Calculated properties

gas-phase reaction Si(OCH3)3(CH2CH2CH3) + SiCl(OSiH3)3 → SiCl(OCH3)2(CH2CH2CH3) + Si(OCH3)(OSiH3)3, second reactant: a molecular model of a chloride; surface modeled: silica by ωB97X-D3(BJ) => Δ_rS(298 K, 1 bar) 10.3 J/(mol K), zero-point energy correction to the reaction enthalpy 0.1 kJ mol⁻¹
metathesis reaction TaH3F2 + AlH3 → TaH4F + AlH2F in the gas phase by ωB97X-D3(BJ) => Δ_rS(298 K, 1 bar) 27.9 J/(mol K), zero-point energy correction to the reaction enthalpy -2.1 kJ mol⁻¹
gas-phase reaction Hf(MeCp)2(CH3)2 + SiF(OH)(OSiH3)2 → Hf(OSiF(OSiH3)2)(MeCp)2(CH3) + CH4, second reactant: a molecular model of a silanol beside a fluoride; surface modeled: silica by ωB97X-D3(BJ) => Δ_rS(298 K, 1 bar) -74.6 J/(mol K), zero-point energy correction to the reaction enthalpy 3.1 kJ mol⁻¹
metathesis reaction WH3Br2 + AlH3 → WH4Br + AlH2Br in the gas phase by ωB97X-D3(BJ) => Δ_rS(298 K, 1 bar) 19.2 J/(mol K), zero-point energy correction to the reaction enthalpy 2.8 kJ mol⁻¹
gas-phase abstraction Ti(N(CH3)2)2Cl2 + O → Ti(CH3NCH2)(N(CH3)2)Cl2 + OH by ωB97X-D3(BJ) => Δ_rS(298 K, 1 bar) 31.4 J/(mol K), zero-point energy correction to the reaction enthalpy -9.1 kJ mol⁻¹
gas-phase reaction of (acetylacetonato)(1,5-cyclooctadiene) complex Ir(acac)(cod) with HCOOH to form Ir(HCOO)(cod) and enol acetylacetone, Hacac: acetylacetone (enol), acac: acetylacetonate, cod: 1,5-cyclooctadiene by ωB97X-D3(BJ) => Δ_rS(298 K, 1 bar) 18.1 J/(mol K), zero-point energy correction to the reaction enthalpy -0.9 kJ mol⁻¹
gas-phase ligand exchange Pt(MeCp)(CH3)3 + Al(C2H5)3 → Pt(C2H5)(MeCp)(CH3)2 + Al(C2H5)2(CH3) by ωB97X-D3(BJ) => Δ_rS(298 K, 1 bar) 2.8 J/(mol K), zero-point energy correction to the reaction enthalpy 0.4 kJ mol⁻¹
gas-phase silylation Pt(MeCp)(CH3)3 + Si2Cl6 → Pt(SiCl3)(MeCp)(CH3)2 + SiCl3CH3 by ωB97X-D3(BJ) => Δ_rS(298 K, 1 bar) -3.6 J/(mol K), zero-point energy correction to the reaction enthalpy 1.8 kJ mol⁻¹
Sc(N(CH3)2)3 + NH2 → Sc(CH3NCH2)(N(CH3)2)2 + NH3 in the gas phase by ωB97X-D3(BJ) => Δ_rS(298 K, 1 bar) 11.9 J/(mol K), zero-point energy correction to the reaction enthalpy 5.9 kJ mol⁻¹
formation of Al(CH2)(CH3)Cl and CHF3 from Al(CH3)2Cl and CF3 via gas-phase abstraction by ωB97X-D3(BJ) => Δ_rS(298 K, 1 bar) -5.6 J/(mol K), zero-point energy correction to the reaction enthalpy 2.1 kJ mol⁻¹
the gas-phase protolysis In(NH2)2F + NH3 → In(NH2)3 + HF by ωB97X-D3(BJ) => Δ_rS(298 K, 1 bar) -10.0 J/(mol K), zero-point energy correction to the reaction enthalpy -6.4 kJ mol⁻¹
metathesis reaction CuI + BCl3 → CuCl + BCl2I in the gas phase by ωB97X-D3(BJ) => Δ_rS(298 K, 1 bar) 10.9 J/(mol K), zero-point energy correction to the reaction enthalpy -1.6 kJ mol⁻¹
VOCl3 + H2O2 → VO(OOH)Cl2 + HCl (gas-phase protonolysis) by ωB97X-D3(BJ) => Δ_rS(298 K, 1 bar) -10.7 J/(mol K), zero-point energy correction to the reaction enthalpy -9.1 kJ mol⁻¹
the gas-phase insertion Sn(CH3)4 + GeH2 → Sn(GeH2CH3)(CH3)3 by ωB97X-D3(BJ) => Δ_rS(298 K, 1 bar) -137.7 J/(mol K), zero-point energy correction to the reaction enthalpy 15.6 kJ mol⁻¹